DFT results

Crystal; System; Functional; Remark; Specific resistance added to the clean boundary's [fΩ m²]; Specific resistance [fΩ m²]; Mean electron reflection probability [%]; Landauer conductance per area [×10¹⁵ S/m²]
Al solute at the Σ9 (221)[1-10] STGB in bcc Mo; substituting for Mo, 1.12 solute atoms per nm²; r2SCAN + Landauer transport; "this method missed its lab check on pure metals' clean boundaries; may not be converged"; -0.030; 0.863; 50.8; 0.5886